First-principles data

PET-OMAD-S (machine-learned potential) predicts that PdCu₂Sn₄ [C2/m, no. 12] has a formation energy of -0.2 eV/atom.